DFT results

With MACE-MPA-0 (machine-learned potential), we obtain for Rb2NaAgTi2O6 (C2) a bulk modulus of 59 GPa.
With DFT (r2SCAN), we obtain for Sn3SiSSe7 (P1) a m_e* of 0.33 m₀.
With DFT (PBE), we obtain for the (110) pyrite-type zinc diselenide surface (9.0 Å thick film) a surface energy σ of 0.27 J/m^2.
Calculations on the (101) Sm2O2Te surface (I4/mmm) (7.5 Å thick film) with DFT (PBEsol) yield a magnetization M of 2.02 μB per atom.
With PET-OMAD-S (machine-learned potential), we obtain for a neutral vacant hafnium site (VHf) (site 1 of 2) in HfZrMoN3 (P3m1) (48-site supercell, all Δμ = 0 relative to the elemental phases) a defect formation enthalpy ΔH_f of 2.94 eV.
Calculations on Hf2TiC3 (Immm) with SevenNet-l3i5 (machine-learned potential) yield an E_f of -0.93 eV/atom.
Calculations on a neutral vacant indium site (VIn) (site 2 of 3) in In3AlN4 (P3m1) (32-site supercell) with DFT (PBEsol) yield a mean outward relaxation of the nearest neighbours around the defect of 0.180 Å and a maximum host-atom displacement of 0.322 Å.
With DFT (r2SCAN), we obtain for MnP-type palladium monogermanide (Pnma) a N(E) within ~0.2 eV of E_F of 0.260 states/eV per atom.
With RPBE, we obtain for TiNbO4 (I-4m2) a calculated band gap of 0.00 eV.
With MEAM (force field), we obtain for the (0001) MnFe2 surface (P-3m1) (9.5 Å thick film) a surface energy σ of 2.08 J/m^2.
Calculations on Ca10ZnCdO12 (C2/m) with revPBE+D3(BJ) (remark: doubtful) yield a directionally averaged hole effective mass (harmonic mean) of 1.404 m₀.
With DFT (PBE), we obtain for the (010) MgCdZn2Te4 surface (Cm) (4.5 Å thick film) an IP of 5.53 eV.
Calculations on the (100) surface of CeAgSb2 (P4/nmm) (8.7 Å film) with DFT (r2SCAN) (remark: doubtful) yield a N(E) within ~0.2 eV of E_F of 0.962 states/eV per atom and a spin polarisation in the vicinity of the Fermi level of 51.74 %.
Calculations on a slab model of the (10-10) surface of zinc monoxide (thickness ≈ 11 Å) with HSE06@PBE yield a calculated E_g^dir of 2.506 eV.
With HSE06@PBE, we obtain for 1T-hafnium(IV) selenide (P-3m1) a calculated band gap of 1.01 eV. Experimentally, HfSe2 (P-3m1) has a band gap of 1.13 eV (CdI2 type, indirect, optical absorption).
Calculations on Al4P3As (Cm) with PET-OMat-S (machine-learned potential) yield an average volume per atom of 21.5 Å3/atom.